Simulation summary

| formula | space group | case | method | remark | result |
|---|---|---|---|---|---|
| Ge2As2Te5 | P-3m1 | - | HSE06 hybrid DFT | - | calculated largest gap near E_F 0.518 eV; calculated energy gap between occupied and unoccupied states 0.518 eV |
| Na2TaBiO6 | R3 | Ge substituting for Bi, 1 in 4 | MN15-L | - | calculated largest gap near E_F 1.736 eV; calculated energy gap between occupied and unoccupied states 0.000 eV |
| GST124 | R3m | Ru-on-Sb substitution (site 2 of 2), site fraction 1/8 | CAM-B3LYP | - | calculated largest gap near E_F 0.601 eV; calculated energy gap between occupied and unoccupied states 0.000 eV |
| Ga3AlP3As | Pmm2 | Si-on-Ga substitution (site 3 of 3), site fraction 1/12 | MS-B86bl | - | calculated largest gap near E_F 1.577 eV; calculated energy gap between occupied and unoccupied states 0.000 eV |
| In2Ga2STe5 | Cm | neutral S antisite on the Te site (next to 1 Ga and 2 In), supercell of 30 atoms | HSE06 hybrid DFT | - | calculated largest gap near E_F 0.634 eV; calculated energy gap between occupied and unoccupied states 0.634 eV |
| ferroelectric RDP | Fdd2 | neutral Rb vacancy, supercell of 32 atoms | HSE06 hybrid DFT | - | calculated largest gap near E_F 6.121 eV; calculated energy gap between occupied and unoccupied states 0.178 eV; total magnetic moment per cell 1 μB; largest atomic spin magnetic moment 0.245 μB |
| Sr2TaN3 (strontium tantalum nitride) | C2/c | As-on-N substitution (site 1 of 4), site fraction 1/12 | r2SCAN meta-GGA | - | calculated largest gap near E_F 2.388 eV; calculated energy gap between occupied and unoccupied states 2.388 eV |
| MgZn7O8 | C2 | neutral Zn vacancy (site 1 of 4), 32-atom cell | EV93 | doubtful: the moment doesn't fit the electron count, so bands are partly filled on this k-mesh | calculated largest gap near E_F 1.610 eV; calculated energy gap between occupied and unoccupied states 0.000 eV |
| CdSnO2 | Pmm2 | neutral Cd-on-Sn antisite (site 1 of 2), 24-atom cell | r2SCAN+D3(BJ) | - | calculated largest gap near E_F 0.398 eV |
| Cd2Zn5S5Se2 | R3m | Cl substituting for S (site 4 of 5), 1 in 15 | rev-vdW-DF2 | - | calculated largest gap near E_F 0.994 eV; calculated energy gap between occupied and unoccupied states 0.000 eV |
| In7P6As | Cm | Sb-on-P substitution (site 6 of 6), 8.33% Sb-doped | HSE06 hybrid DFT | - | calculated largest gap near E_F 1.030 eV; calculated energy gap between occupied and unoccupied states 1.030 eV |
| Ca3MgO4 (calcium magnesium oxide) | Pmmm | neutral O vacancy (site 3 of 3), supercell of 32 atoms | DFT-LDA | - | calculated largest gap near E_F 2.100 eV; calculated energy gap between occupied and unoccupied states 1.288 eV |
| rhombohedral BiAlO3 | - | Y-on-Bi substitution, 25% Y-doped | WC | - | calculated largest gap near E_F 3.230 eV; calculated energy gap between occupied and unoccupied states 3.230 eV |
| K2LiAs (potassium lithium arsenide) | Cmcm | - | HSE06 hybrid DFT | - | calculated largest gap near E_F 1.270 eV; calculated energy gap between occupied and unoccupied states 1.270 eV |
| ordered Hf0.5Zr0.5O2 | I41md | neutral O vacancy (site 3 of 5), supercell of 48 atoms | HSE06 hybrid DFT | - | calculated largest gap near E_F 3.322 eV; calculated energy gap between occupied and unoccupied states 2.145 eV |
| Ga5Al2N7 | R3m | In substituting for Ga (site 1 of 5), 5% In | HSE06 hybrid DFT | - | calculated largest gap near E_F 3.277 eV; calculated energy gap between occupied and unoccupied states 3.277 eV |